Simulation summary

compound, case, functional, remark, log10 of the uptake rate on oxidised Co over that on SiO2 at 150 °C, log10 of the uptake rate on oxidised Co over that on SiO2 at 250 °C, log10 of the uptake rate on oxidised Co over that on SiO2 at 350 °C
Co native-oxide model wurtzite CoO(0001) (5.7 bridging OH/nm²) vs. a-SiO2 (4.1 OH/nm²), "initial uptake of bis(tert-butylimido)bis(dimethylamido)molybdenum with no inhibitor, partial pressure of the precursor: 10 Pa", transition-state theory on rev-vdW-DF2//r2SCAN+rVV10 (no better than guessing on published processes), "this method missed its lab check on sticking probabilities; first steps on ideal surfaces, not a film's selectivity; one patch of a glass that a learned potential made; the slab has a lower form; this approach missed its lab check on selectivity; this method nearly closes the oxide's gap; uptake on SiO2 may be too high", 0.0, 0.0, -0.8